Computed values

[r2SCAN+U+rVV10] Rb2NiFeCl6 in P4/mmm: formation energy per atom = -1.60 eV atom⁻¹